formula, symmetry, system, theory, remark, result
Ba1 H1 Sb1, "P1, No. 1", under biaxial strain of +1.5% in the (010) plane, PBEsol, -, longest distance from Sb to its first shell of neighbours 2.942 Å; strain normal to the (010) plane -1.215 %
La4SbAs2Te, P2/m, -, HSE06, -, density of states within about 0.2 eV of the Fermi level 0.264 states/eV per atom; shear modulus (Hill average) 38.49 GPa; Young's modulus (Hill average) 96.27 GPa; Poisson's ratio (Hill average) 0.251; longitudinal speed of sound in a polycrystal 4.303 km/s; transverse speed of sound in a polycrystal 2.482 km/s
Cs1 Se3, "P-1, No. 2", -, r2SCAN, doubtful, hole mass (harmonic mean over directions) 2.224 m_e
Ag2 Ca1 La2 S6 Sr1, "Pm, No. 6", -, MACE-MPA-0 (machine-learned potential), -, shear modulus (Hill average) 26.20 GPa; Young's modulus (Hill average) 67.12 GPa; Poisson's ratio (Hill average) 0.281; longitudinal speed of sound in a polycrystal 4.356 km/s; transverse speed of sound in a polycrystal 2.404 km/s; elastic Debye temperature 273.3 K